Simulation summary

[HSE06 on r²SCAN geometries] a-InGaZnO4 model prepared by cooling at 3 K/ps, Ga atom (bonded to 5 O; 3.83 Å from the defect) at an O vacancy holding one H (charge +1; as H on metal; the missing O was bonded to 3 In; nearest metals In at 1.9 Å, In at 2.2 Å, In at 2.3 Å, Ga at 2.9 Å and Ga at 3.5 Å) (remark: such values missed their lab check; a learned potential made the glass): C_Q(⁷¹Ga) = 5.0 MHz
[r²SCAN on HSE06 geometries] monoclinic hafnium oxide (space group P2_1/c, No. 14), O_{i}-Si_{Hf}, charge -1, spin 1/2, about C1 symmetry, nucleus: O with 3 Hf at 2.09 to 2.15 Å, 4.45 Å from the atom with the most spin (remark: this charge is never the stable one): ¹⁷O nuclear quadrupole coupling e²Qq/h = 0.99 MHz, N↑ − N↓ in the atom's Voronoi cell = 0.017 electrons
[harmonic transition-state theory on RPBE//rev-vdW-DF2] SiCl(CH3)2* dissociation to Si(CH3)2* + Cl* at the (0001) surface of ruthenium: log10 k_fwd (s⁻¹) at 200 °C = 11.7, log10 k_fwd (s⁻¹) at 300 °C = 11.9, log10 k_fwd (s⁻¹) at 400 °C = 12.1, log10 of the reverse rate constant in s⁻¹ at 300 °C, per site at unit coverages = 8.1
[rev-vdW-DF2//r²SCAN+rVV10] iPrOH adsorbed on dried amorphous SiO2, with strained, exposed Si and 1.4 free OH per nm², coverage 0.69 per nm², intact (remark: the same calculation in r2SCAN+rVV10 missed its lab check; one small patch, and a learned potential made the glass; the surface is metastable, as it has a lower form; at best metastable, as a reacted form is lower in r2SCAN+rVV10): E_ad (negative values indicate attraction to the surface) = -1.35 eV